{"compound": "Pb3Zn3TeS2Se3", "space_group": "P31m", "method": "PET-OMat-S (machine-learned potential)", "enthalpy of formation [eV per atom]": -0.48}
{"compound": "Fe2IrPd", "space_group": "P4/mmm, No. 123", "method": "RPBE", "maximum spin magnetic moment on a single atom [μ_B]": 2.863}